* La4As2SbBi (#10), neutral interstitial H, 32-atom host supercell: r²SCAN (remark: doubtful: the average over energy may be far from the value at the Fermi level itself, and can even change the other way) density of states within about 0.4 eV of the Fermi level 0.335 states/eV per atom
* La5P4S (C2/m), As substituting for P (site 1 of 2), 1 in 12: LDA density of states within about 0.4 eV of the Fermi level 0.218 states/eV per atom
* Ta4SnC2As (#187), neutral Sn-on-As antisite defect, 32-atom host supercell: optB88-vdW density of states within about 0.4 eV of the Fermi level 0.394 states/eV per atom
* Cu2PdSiTe4 (#121), neutral vacant Si site, 32-atom host supercell: PBEsol density of states within about 0.4 eV of the Fermi level 0.619 states/eV per atom
* Cs2TaBr2I4 (#12), Ba dopant on a Cs site, site fraction 1/8: r2SCAN+D3(BJ) density of states within about 0.4 eV of the Fermi level 0.719 states/eV per atom
* Cu3AsS4 (I-42m), O substituting for S, 1 in 16: r2SCAN+D3(BJ)-ATM (remark: doubtful: the average over energy may be far from the value at the Fermi level itself, and can even change the other way) density of states within about 0.4 eV of the Fermi level 0.167 states/eV per atom
* zirconium titanium carbide (ZrTi5C6) (#164), vanadium dopant on a Ti site (site 1 of 3), 20% V-doped: PBEsol density of states within about 0.4 eV of the Fermi level 0.244 states/eV per atom
* Ca2ZrSnP2N2 (#10): PBEsol density of states within about 0.4 eV of the Fermi level 0.222 states/eV per atom
* ZrTaSn2Se8 (P2/m), neutral Sn vacancy, 36-atom cell: rVV10 (remark: doubtful: the cell, or its vacuum, may be too small for this result) density of states within about 0.4 eV of the Fermi level 0.367 states/eV per atom
* TaFe2Ni9 (P4/mmm): PBEsol density of states within about 0.4 eV of the Fermi level 0.757 states/eV per atom, spin polarisation near the Fermi level -44.78 %, largest spin moment on one atom 3.021 μB
* HfWMo2Si8 (Cmmm), neutral Si vacancy (next to 4 Mo, 5 Si and 1 W), 24-atom cell: PBEsol density of states within about 0.4 eV of the Fermi level 0.427 states/eV per atom
* yttrium copper gallium germanide (Y2Cu3GaGe4) (#115), neutral Ge-on-Cu antisite defect (4-fold site), 30-atom host supercell: rev-vdW-DF2 density of states within about 0.4 eV of the Fermi level 0.337 states/eV per atom
* Sc5GeS5 (#12): r²SCAN density of states within about 0.4 eV of the Fermi level 0.222 states/eV per atom
* AuSbTe2 (Cmmm), neutral Au interstitial, 32-atom cell: HSEsol density of states within about 0.4 eV of the Fermi level 0.384 states/eV per atom
* barium magnesium aluminum silicide (BaMgAl2Si) (#44): r²SCAN density of states within about 0.4 eV of the Fermi level 0.289 states/eV per atom
* MgAgCuIn intermetallic (#216), Au dopant on an In site, site fraction 1/8: r2SCAN+rVV10 density of states within about 0.4 eV of the Fermi level 0.215 states/eV per atom
* Au2AgAl intermetallic (#123), neutral Ag-on-Au antisite defect, 32-atom host supercell: HSE06 density of states within about 0.4 eV of the Fermi level 0.249 states/eV per atom
* Ba11Sr3 intermetallic (#12), Ca dopant on a Sr site (12-fold site), site fraction 1/6: BEEF-vdW density of states within about 0.4 eV of the Fermi level 1.814 states/eV per atom
* iron germanide (Fe3Ge) (#225), Ag dopant on a Ge site, site fraction 1/8: v2-sregTM density of states within about 0.4 eV of the Fermi level 0.930 states/eV per atom, spin polarisation near the Fermi level -41.36 %, net spin moment of the cell 52.15 μB, largest spin moment on one atom 2.512 μB
* Zr5Pb3Se (P63/mcm), S substituting for Se, 1 in 4: r²SCAN density of states within about 0.4 eV of the Fermi level 0.482 states/eV per atom
* BaMnIrAs2 (I-4m2), neutral Ba vacancy, 25-atom cell: PBEsol (remark: not the ground state) density of states within about 0.4 eV of the Fermi level 0.643 states/eV per atom, spin polarisation near the Fermi level -19.49 %, net spin moment of the cell 10.83 μB, largest spin moment on one atom 2.485 μB
* RhNiCu2 (R-3m), neutral Ni vacancy, 36-atom cell: PBEsol density of states within about 0.4 eV of the Fermi level 1.181 states/eV per atom, spin polarisation near the Fermi level -17.06 %, net spin moment of the cell 3.503 μB, largest spin moment on one atom 0.381 μB
* BaIrRhCu intermetallic (#160), neutral Cu interstitial, 32-atom host supercell: r²SCAN density of states within about 0.4 eV of the Fermi level 0.646 states/eV per atom, spin polarisation near the Fermi level -30.90 %, largest spin moment on one atom 0.557 μB
* MoPtPdNi intermetallic (#99), Ag dopant on a Pt site, site fraction 1/8: PBEsol density of states within about 0.4 eV of the Fermi level 0.888 states/eV per atom